DFT results

Ag7Cu2 (C2/m, no. 12) | r²SCAN | density of states within about 0.4 eV of the Fermi energy 0.271 states/eV per atom
DyNiSi2 (Cmcm, no. 63) | GGA-PBEsol (remark: not the ground state) | cell volume per atom 15.8 Å^3/atom